Simulation summary

At the r2SCAN with HSE06 band edges level, a lanthanum dopant on an yttrium site in yttrium carbodiimide (space group R-3c, No. 167) shows a zero-phonon line energy E_ZPL for capture of a hole by the defect with charge -2 of 4.34 eV, an E_rel (h⁺ capture at q = -2) of 1.37 eV, an average phonon energy ⟨ħω⟩ for hole trapping at a defect of charge -2 of 82 meV, a classical nonradiative hole-trapping barrier (defect charge -2 before capture) of 1.61 eV, a PL band maximum ħω_max for radiative capture of a VBM hole in charge state -2 of 2.97 eV and a PL FWHM (300 K, hole capture, initial charge -2) of 0.82 eV. According to DFT (r2SCAN), the (010) surface of iridarsenite (iridium diarsenide) (As-terminated, with Ir beneath, from the bulk band edges) has a conduction band minimum below the vacuum level of 4.69 eV. At the r2SCAN+rVV10 level, the (100) surface of Sb4(P2Se6)3 (space group P21/c) (ending in 2 Se over Se) shows an out-of-plane displacement of outer selenium atoms (positive away from the slab centre) of -0.04 angstrom. According to DFT (r2SCAN), the (001) surface of Sc9Te2 (space group Cmc2_1, No. 36) (Sc-terminated, with ScTe2, 2 Sc, Sc, Sc, 2 Sc and Sc beneath) has a work function of 3.32 eV. According to DFT (r2SCAN), the (210) surface of cubic SrHfO3 (space group Pm-3m) (ending in SrO over HfO2, from the bulk band edges) has a conduction band minimum below the vacuum level of 0.03 eV. According to DFT (r2SCAN), the (310) surface of Co5Ti3B2 (space group P4/mbm, No. 127) (terminated by a half layer of Co, with 2 Co, 2 Co, CoB, Ti, Ti, Ti2Co2B2, Ti, Ti, CoB, 2 Co, 2 Co, 2 Co and CoB beneath and, on the other side, terminated by a half layer of Co, with CoB, Ti, Ti, Ti2Co2B2, Ti, Ti, CoB, 2 Co, 2 Co, 2 Co, CoB, Ti, Ti, Ti2Co2B2, Ti, Ti, CoB, 2 Co and 2 Co beneath) has an average surface energy of 2.99 J/m^2 and a mean direction-averaged surface stress (tensile positive) of 2.2 N/m. At the DFT (r2SCAN) level, Sb at infinite dilution in cubic scandium dodecaboride (remark: it replaces Sc) shows a solution energy at the solubility limit of 4.15 eV, a relaxation volume ΔV_rel of 6.1 Å³ per solute atom and a strongest solute–vacancy binding energy among neighboring sites of 0.72 eV. According to r2SCAN with HSE06 band edges, an interstitial hydrogen atom in marcasite iron ditelluride (space group Pnnm, No. 58) (at the allowed chemical potentials that minimize its formation energy) has a formation energy with the Fermi level at midgap of 1.79 eV.